Simulation summary

According to DFT (r2SCAN), Pt3Cu2B (platinum copper boride) [P4332, cubic] has a density of 15.53 g/cm³, an energy above competing phases of 21 meV/atom, a cohesive energy of 5.39 eV/atom and a states at Fermi level of 0.44 per eV per atom.
At the DFT (r2SCAN) level, AgY4Na3Se6S2 [P3m1, trigonal] shows a density of 4.43 g/cm³, an energy above competing phases of 18 meV/atom and a cohesive energy of 4.61 eV/atom.
At the DFT (r2SCAN) level, the V-Mn-Co compound VMn4Co14 [P-1, triclinic] shows a density of 8.30 g/cm³, an energy above competing phases of 10 meV/atom, a cohesive energy of 4.51 eV/atom and a states at Fermi level of 0.72 per eV per atom.
According to r²SCAN+rVV10, TlSbO2 [C2/c, monoclinic] has a density of 7.47 g/cm³, an energy above competing phases of 10 meV/atom and a cohesive energy of 3.93 eV/atom.